When NbN (hexagonal) is measured, the formation enthalpy is -56.8 kcal/mol. DFT (r2SCAN) predicts that NbN (space group P-62m) has a formation energy of -1.39 eV atom⁻¹.
DFT (r2SCAN) predicts that ZrPd2Ga (space group P6_3/mmc) has a formation energy of -0.80 eV atom⁻¹.
MACE-MPA-0 (machine-learned potential) gives VPdIr2Pt2 (space group C2/m) (1 + 1 superlattice) a formation energy of -0.17 eV atom⁻¹.
DFT (r2SCAN) gives Hf3N (space group R-3c) a formation energy of -1.08 eV atom⁻¹.
DFT (PBEsol) gives YZrNi2Al (space group Imm2) a formation energy of -0.49 eV atom⁻¹.
DFT (PBEsol) gives L12 Pd3Sn a formation energy of -0.55 eV atom⁻¹.
AM05 gives Hg2ZnCdS4 (space group Cm) (superlattice period 1 + 1) (remark: doubtful: it includes the strain energy of another functional's geometry) a formation energy of -0.42 eV atom⁻¹.
RPA@r2SCAN predicts that TiCrMn (space group I4mm) has a formation energy of -0.14 eV atom⁻¹.
DFT (r2SCAN) predicts that LaYRh2In4 (space group Amm2) (superlattice period 1 + 1) has a formation energy of -0.75 eV atom⁻¹.
r2SCAN+D3(BJ) gives HfTiCl6 (space group P-31m) a formation energy of -2.01 eV atom⁻¹.
AM05 predicts that WAl5 (space group P6_322) (remark: doubtful: it includes the strain energy of another functional's geometry) has a formation energy of -0.16 eV atom⁻¹.
DFT (r2SCAN) gives LaCuZn2Ge (space group Imm2) a formation energy of -0.50 eV atom⁻¹.
DFT (r2SCAN) gives Hf2Zr2C3S (space group Cmm2) (superlattice period 2 + 2) a formation energy of -1.23 eV atom⁻¹.
MACE-MPA-0 (machine-learned potential) predicts that CaGeN (space group P4/nmm) has a formation energy of -0.70 eV atom⁻¹.
DFT (PBEsol) predicts that RbAgC2 (space group P42/mmc) has a formation energy of 0.45 eV atom⁻¹.
DFT (PBEsol) predicts that Zr2TeSe (space group P21/c) (2 + 2 superlattice) has a formation energy of -1.15 eV atom⁻¹.
DFT (r2SCAN) predicts that UCuP2 (space group P4/nmm) has a formation energy of -0.81 eV atom⁻¹.
MACE-MPA-0 (machine-learned potential) predicts that TiRh2 (space group C2/m) has a formation energy of -0.69 eV atom⁻¹.
hybrid DFT (HSE06) predicts that Rh3Ir (space group I4/mmm) (remark: doubtful: it includes the strain energy of another functional's geometry) has a formation energy of -0.01 eV atom⁻¹.
PET-OMat-S (machine-learned potential) predicts that CrCu2In (space group Fm-3m) has a formation energy of 0.19 eV atom⁻¹.
DFT-LDA gives TaNbCr3Co (space group P2/m) (superlattice period 1 + 1) (remark: doubtful: it includes the strain energy of another functional's geometry) a formation energy of -0.10 eV atom⁻¹.
DFT (r2SCAN) predicts that TaMnNi2 (space group I4/mmm) has a formation energy of -0.19 eV atom⁻¹.
DFT-LDA predicts that ZrTiMo2Mg2C2 (space group P3m1) (1 + 1 superlattice) (remark: doubtful: it includes the strain energy of another functional's geometry) has a formation energy of -0.28 eV atom⁻¹.
PET-OMat-S (machine-learned potential) gives TaIr2 (space group Cmmm) a formation energy of -0.65 eV atom⁻¹.
WC gives Ti6GeSb (space group Amm2) (superlattice period 1 + 1) a formation energy of -0.42 eV atom⁻¹.
PET-OMat-S+D3(BJ) (machine-learned potential) gives Fe4Ti2SiGe (space group P4/nmm) (superlattice period 2 + 2) a formation energy of -0.69 eV atom⁻¹.
vdW-DF-cx predicts that zircon-type ScVO4 (space group I41/amd) (remark: doubtful: it includes the strain energy of another functional's geometry) has a formation energy of -3.14 eV atom⁻¹.
hybrid DFT (HSE06) gives RhPtAg (space group P2/m) (superlattice period 1 + 1) a formation energy of 0.09 eV atom⁻¹.
DFT (r2SCAN) predicts that MnNbCo4 (space group F-43m) (superlattice period 1 + 1) has a formation energy of -0.16 eV atom⁻¹.
rSCAN predicts that LaAgO3 (space group Ama2) (remark: doubtful: it includes the strain energy of another functional's geometry) has a formation energy of -2.05 eV atom⁻¹.
Experimentally, MoC (P-6m2) has a formation enthalpy of -8.4 kJ/mol (simple hexagonal, 298 K). DFT (PBEsol) predicts that WC-type MoC has a formation energy of -0.23 eV atom⁻¹.
DFT (PBEsol) gives MnCoPtAl (space group F-43m) a formation energy of -0.52 eV atom⁻¹.